Computed values

When oxygen on Pt(111), after 300 L of O2 at 600 K is calculated with BEEF-vdW (VASP), the adsorption energy of the last O atoms is -0.955 eV and the mean O adsorption energy is -0.948 eV.

When a Σ5 twist (100) grain boundary in Co, second form, with B in hole 1 and B in hole 2 and S in hole 3 is calculated with PET-OMATPES (a learned potential), the segregation energy per defect is -1.99 eV, the boundary energy is -1.49 J/m² and the excess volume is 0.740 Å.

We ran BEEF-vdW (Quantum ESPRESSO) on O/Ru/Os/Ru(0001) and found that its O adsorption energy at 1/4 ML is -2.61 eV and its change in work function at 1/4 ML is 0.60 eV.

When a Σ11(113) CSL boundary in Cu with C occupying interstice 1 in a 2-fold enlarged cell is calculated with LDA (CP2K, unrelaxed, minimal basis), the specific resistance is 0.499 fΩ m².

When the Ga-doped a-Ti0.50(Si,Ge)0.50/Si0.5Ge0.5 contact (sample 11, dopant on Ge site 11 of the film, next to 5 Ti, 2 Ge and 1 Si) is calculated with r2SCAN (VASP, relaxed, force limit: 0.01), the segregation energy from the bulk is -0.511 eV, the shift of the electron barrier is -0.00682 eV and the volume added by the dopant is -2.71 Å³.

When a (20-21) grain boundary in Ru with interstitial C at site 1 is calculated with LDA (SIESTA, on a learned potential's structure, single-ζ), the specific resistance is 0.5137 fΩ m².

We ran r2SCAN (CP2K, on a learned potential's structure) on O hopping along CH2(for O)-Si⁴⁺-SiH2(for O) at a Si(001)/SiO2 interface, model B (around 30: Si-O-Si 153° and 157°) at -1.5% strain and found that its energy change in the hop is -2.01 eV and its migration barrier is 3.20 eV.

We ran LDA (VASP, on a learned potential's structure) on the Cu Σ3(110) twist GB with substitutional S at the open site and found that its segregation energy per defect is -0.432 eV and its boundary energy is 0.614 J/m².

We ran r2SCAN (our DFT code, unrelaxed) on S_Si at the a-Ti0.50(Si,Ge)0.50/Si0.5Ge0.5 contact (sample 2, plane 1, site 1, neighbors: 3 Ti, 2 Ge, 1 Si) and found that its segregation energy from the bulk is -1.71 eV and its shift of the electron barrier is -0.0586 eV.

We ran the mean of r2SCAN and BEEF-vdW on oxygen on a monolayer of Pd on Ru(0001) and found that its O adsorption energy at 1/4 ML is -0.74 eV, its O adsorption energy from 1/4 to 1/2 ML is -0.12 eV, its O adsorption energy from 1/2 to 1 ML is 1.15 eV, its change in work function at 1/4 ML is 0.97 eV, its upright O vibration at 1/4 ML is 458 cm⁻¹ and its energy of swapping the top two layers under oxygen is -0.12 eV/atom.

When Sb for Si in plane 2 (site 4, with 2 Ti and 4 Si as neighbours) at a contact of amorphous Ti0.50Si0.50 on Si, sample 9 is calculated with a tunnelling model on r2SCAN (VASP, relaxed, spin orbit: False), the log10 of the contact resistivity in Ω cm² is -9.30.

We ran PET-MAD (a learned potential) on O adsorbed on monolayer Pt on Ir(111) and found that its O adsorption energy at 1/4 ML is -1.74 eV, its O adsorption energy from 1/4 to 1/2 ML is -1.02 eV, its O adsorption energy from 1/2 to 1 ML is 0.285 eV and its upright O vibration at 1/4 ML is 462 cm⁻¹.

We ran HSE on S hopping along Ge(for Si⁰)-Si²⁺-O at a Si(111)/SiO2 interface, model C (entry 45: Si-Si 2.42 Å, Si-O-Si 139°) and found that its formation energy relative to the atom in crystalline Si is -2.66 eV, its energy change in the hop is 2.41 eV and its migration barrier is 3.67 eV.

We ran HSE06+SOC on the Si0.5Ge0.5/amorphous Ti0.33(Si,Ge)0.67 interface (sample 4) with Se in place of Si at site 1 of layer 5 (neighboring atoms: 1 Ge and 3 Si) and found that its segregation energy from the bulk is -0.214 eV and its shift of the electron barrier is -0.629 eV.

We ran r2SCAN (our DFT code) on a Σ9(221) grain boundary in Co with C in hole 1 and C in hole 3 and found that its segregation energy per defect is -0.527 eV and its boundary energy is 0.376 J/m².

When an O adlayer on a monolayer W film atop Rh on the Os(0001) substrate is calculated with PET-MAD (a learned potential), the O adsorption energy at 1/4 ML is -5.17 eV, the O adsorption energy from 1/4 to 1/2 ML is -5.27 eV, the O adsorption energy from 1/2 to 1 ML is -4.71 eV and the upright O vibration at 1/4 ML is 543 cm⁻¹.